Formula & Symmetry & Case & Theory & Minimum distance between the two bromine atoms [angstrom] \\
\hline
Na4Li2MnBrCl7 & Pmm2 & far pair & DFT-PBE & 6.752 \\